Simulation summary

When the potassium bromide KBr3 (space group Pnma, #62) is calculated with r2SCAN+rVV10, the density is 3.67 g/cm³, the E_hull (compound itself excluded from the hull) is -43 meV per atom and the cohesive energy is 2.38 eV atom⁻¹.
We ran r2SCAN+rVV10 on FrCsTe (space group P-62m) and found that its formation energy is -1.22 eV atom⁻¹.
We ran DFT (r2SCAN) on the zinc iridium fluoride ZnIrF7 (space group P-1, #2) and found that its formation energy is -1.93 eV atom⁻¹.
When Y2CuTe3I (space group P3m1) is calculated with r2SCAN+rVV10, the formation energy is -1.27 eV atom⁻¹.
We ran PBEsol+DMFT at 600 K with a fixed double counting on CCoMnNdSi (space group C2/m, #12) (double counting: fixed, kelvin: 600) (remark: 4f levels left out) and found that its spectral weight on magnetic ions normalised to the total at the poorer edge of the DMFT energy gap, assigned 0 if there is no gap or a broad band sets it is 0.0 %.
We ran r2SCAN+U on the cobalt chromium oxide CoCrO3 (space group R3c, #161) and found that its maximum atomic magnetic moment μ_max is 2.40 μB, its saturation magnetisation μ_0M_s is 0.76 T and its min(E_non-FM) − EFM is 21 meV per magnetic atom.
We ran r2SCAN+rVV10 on ordered YBr0.5Cl2.5 (space group Cm, #8) and found that its density is 2.94 g/cm³ and its cohesive energy is 4.68 eV atom⁻¹.
We ran linear response in PBEsol on Sr2PaN2 (space group P-3m1) and found that its EPC constant λ is 0.39.
When the Y-Ni-In compound Y2Ni2In (space group Immm, #71) is calculated with DFT (r2SCAN), the magnetic moment per atom is 0.00 μB per atom.
We ran r2SCAN+rVV10, from the Fermi surface on ClLa2O2 (space group P4/nmm, #129) and found that its ⟨ωp⟩ is 1.62 eV.
We ran DFT (r2SCAN) on As2La2O3V2 (space group I4/mmm, #139) and found that its magnetic moment per atom is 0.00 μB per atom.
We ran r2SCAN+U on the iron chromium oxide FeCr2O8 (space group C2/m, #12) and found that its formation energy is -1.42 eV atom⁻¹.